Calculated properties

Crystal & System & Functional & Remark & Chain tilt with respect to the substrate normal [deg] \\
\hline
pristine Co(0001) & ordered monolayer of the phosphonic acid C12H11O3P (R-PO(OH)2 → RPO3H* + ½ H2, R = biphenyl-4-yl), surface density 3.17 molecules per nm², 1 in each cell & rev-vdW-DF2 & this kind of calculation missed its lab check; such tilts were far too large & 47 \\
bare ZrN(100) & ordered monolayer of the thiol C8H18S (R-SH → RS* + ½ H2, R = octyl), 3.18 molecules per nm², 1 per cell & rev-vdW-DF2 & this kind of calculation missed its lab check; such tilts were far too large & 56 \\
pristine Ir(111) & ordered monolayer of the phosphonic acid C11H25O4P (R-PO(OH)2 → RPO3H* + ½ H2, R = 11-hydroxyundecyl), surface density 5.24 molecules per nm², 1 in each cell & rev-vdW-DF2 & this kind of calculation missed its lab check; such tilts were far too large & 28 \\
pristine Pt(111) & ordered monolayer of the amine C8H19N (R-NH2 → RNH2*, R = octyl), surface density 5 molecules per nm², 1 in each cell & rev-vdW-DF2 & this kind of calculation missed its lab check; such tilts were far too large & 30 \\